Simulation summary

1. YCu2Si2 (I4/mmm): r2SCAN+SOC electronic DOS in a window of about ±0.2 eV centered on the Fermi energy 0.223 states/eV per atom